{"compound": "CrRu2", "space_group": "#194", "method": "DFT (LDA)", "calculated Eg [eV]": 0.00}
{"compound": "PtGeS", "space_group": "Pca21", "system": "(100) surface, 8.8 Å film", "method": "DFT-HSE06", "conduction band minimum below the vacuum level [eV]": 4.56}